Calculated properties

bare Ru(0001), ordered monolayer of the carboxylic acid C12H24O2 (R-COOH → RCOO* + ½ H2, R = undecyl), 5.29 molecules per nm², 1 per cell
functional: optB88-vdW on rev-vdW-DF2 geometries
remark: this kind of calculation missed its lab check; such changes were mostly too negative; noisy by about 0.05 eV
work function shift ΔΦ on coating: -1.76 eV

pristine (111) facet of Cu, ordered monolayer of the sulfonic acid C18H38O3S (R-SO3H → RSO3* + ½ H2, R = octadecyl), 3.64 molecules per square nanometre, with 1 in the computational cell
functional: optB88-vdW on rev-vdW-DF2 geometries
remark: this kind of calculation missed its lab check; such changes were mostly too negative; noisy by about 0.05 eV
work function shift ΔΦ on coating: 0.08 eV

pristine (110) facet of W, ordered monolayer of the alcohol C8H18O (R-OH → RO* + ½ H2, R = octyl), 4.72 molecules per square nanometre, with 1 in the computational cell
functional: BEEF-vdW on rev-vdW-DF2 geometries
remark: this kind of calculation missed its lab check; such changes were mostly too negative
work function shift ΔΦ on coating: -2.31 eV

bare Ta(110), ordered monolayer of the phosphonic acid C6H7O3P (R-PO(OH)2 → RPO3H* + ½ H2, R = phenyl), 3.72 molecules per nm², 2 per cell
functional: rev-vdW-DF2
remark: this kind of calculation missed its lab check; such changes were mostly too negative
work function shift ΔΦ on coating: -2.63 eV